Computed values

| Crystal | Symmetry | Case | Functional | Remark | Result |
|---|---|---|---|---|---|
| trigonal SrCu2SnSb2 | #164 | - | GGA-PBEsol | - | enthalpy of formation -0.28 eV atom⁻¹ |
| Mn4FePtNi4 | P4mm | -0.8% biaxial strain in the (001) plane | AM05 | - | magnetic moment 1.99 μB/atom |
| orthorhombic Mn3Ir13 | #38 | - | GGA-PBEsol | not the ground state | longitudinal sound speed in the polycrystalline material 5.403 km/s; transverse wave speed c_T in a polycrystalline solid 3.225 km/s; elastic Debye temperature θ_D 445.1 K |
| orthorhombic In3Al2N4As | #44 | +0.8% equibiaxial strain in (001) | r²SCAN | - | cell parameter a 3.453 angstrom; unit cell dimension b 3.608 angstrom; unit-cell parameter c 24.89 angstrom; density 5.671 g/cc; mean nearest-neighbour distance 2.082 angstrom; smallest first-neighbour distance of indium 2.159 angstrom |
| orthorhombic Al3B4P5As2 | #44 | - | GGA-PBEsol | - | enthalpy of formation -0.21 eV atom⁻¹ |
| rhombohedral Mn2Co5 | #166 | - | SevenNet-0 (machine-learned potential) | - | Voigt–Reuss–Hill shear modulus 92.07 GPa; VRH Young's modulus 251.7 GPa; elastic modulus C11 524.7 GPa; elastic modulus C12 301.6 GPa; elastic modulus C13 187.4 GPa; elastic modulus C33 462.5 GPa |
| SnZnSe2 | - | sheet, +3.6% biaxial strain in its plane | HSE06@PBE | - | computed minimum direct band gap 1.770 eV |
| rhombohedral Pb3Ge2O7 | #167 | - | HSE | - | computed E_g 3.36 eV |
| tetragonal Sr4PbSe5 | #139 | - | GGA-PBEsol | - | cell volume per atom 29.6 Å³ per atom |
| cubic NiPt3Si8 | #221 | +1.2% equibiaxial strain in (110) | AM05 | - | cell volume per atom 15.2 Å³ per atom |
| tetragonal TiPt8 | #139 | - | MS1 | - | electronic density of states near the Fermi level (within about 0.2 eV) 0.905 states/eV per atom |
| tetragonal Cu2CrSiSe4 | #121 | - | LDA | doubtful: it includes the strain energy of another functional's geometry | enthalpy of formation -0.10 eV atom⁻¹ |
| 1T-hafnium(IV) sulfide | #164 | - | r²SCAN+D3(BJ) | - | computed minimum direct band gap 2.224 eV |
| orthorhombic WNiGa | #65 | - | SevenNet-l3i5 (machine-learned potential) | doubtful: it relaxed to a cell whose proportions differ from the given one's by over 8% | Voigt–Reuss–Hill shear modulus 47.82 GPa; VRH Young's modulus 133.0 GPa; Hill-averaged Poisson ratio 0.390; longitudinal sound speed in the polycrystalline material 4.600 km/s; transverse wave speed c_T in a polycrystalline solid 1.951 km/s; elastic Debye temperature θ_D 274.1 K |
| hexagonal CoNiAs | #189 | - | r²SCAN | - | electronic density of states near the Fermi level (within about 0.2 eV) 0.639 states/eV per atom |
| ZrS2 | - | sheet, on the lattice of SnS2 | r²SCAN | - | lowest zone-center optical phonon frequency (negative if imaginary) 160.6 cm⁻¹ |
| rhombohedral CsCuF6 | #148 | +1.5% (10-10) biaxial strain, out-of-plane dimension fixed | AM05 | - | average electron effective mass 3.84 m0 |
| rhombohedral SrZnAsH | #166 | - | r²SCAN | - | density 4.794 g/cc; mean nearest-neighbour distance 2.208 angstrom; cell parameter a 4.216 angstrom; unit-cell parameter c 30.90 angstrom; ⟨d_NN⟩ (Sr site, 6-fold coordination) 2.850 angstrom |
| monoclinic Mn6S3SeTe2 | #8 | - | GGA-PBEsol | - | enthalpy of formation -0.15 eV atom⁻¹ |
| rhombohedral Ti2Pt3Rh3 | #166 | at the lattice parameters of Ti2Zn3Rh3 | r²SCAN | - | mean nearest-neighbour distance 2.668 angstrom; ⟨d_NN⟩ (Pt site, 12-fold coordination) 2.716 angstrom |
| monoclinic Y3Mg4Al2 | #12 | - | PET-OMat-S (machine-learned potential) | - | Voigt–Reuss–Hill shear modulus 36.11 GPa; VRH Young's modulus 86.59 GPa; Hill-averaged Poisson ratio 0.199; longitudinal sound speed in the polycrystalline material 5.511 km/s; transverse wave speed c_T in a polycrystalline solid 3.378 km/s; elastic Debye temperature θ_D 382.9 K |
| orthorhombic Pt2NiCu9 | #65 | - | EAM (force field) | - | Voigt–Reuss–Hill shear modulus 57.54 GPa; VRH Young's modulus 153.5 GPa; Hill-averaged Poisson ratio 0.334; longitudinal sound speed in the polycrystalline material 4.366 km/s; transverse wave speed c_T in a polycrystalline solid 2.180 km/s; elastic Debye temperature θ_D 321.0 K |
| Sc2CoGa | P4/mmm | - | GGA-PBEsol | - | cell volume per atom 16.5 Å³ per atom |
| monoclinic CrV3P4 | #6 | - | r²SCAN | - | smallest first-neighbour distance of phosphorus 2.297 angstrom; maximum distance from P to its first-shell neighbors 2.786 angstrom |